When Hf2CoGa (space group P2_1/m) is calculated with r²SCAN, the density of states at the Fermi energy is 0.50 per eV per atom.

We ran r²SCAN on BaY3Ru (space group Pmma) and found that its average volume per atom is 34 Å^3/atom.